DFT results

Calculations on Ni₃Pt₅GeSi₃ (Pm) with PET-OMat-S (machine-learned potential) yield an elastic Debye temperature of 220.6 K.
Calculations on Ba₂ZrTaO₆ (Fm3̄m) with MACE-MPA-0 (machine-learned potential) yield an elastic Debye temperature of 435.8 K.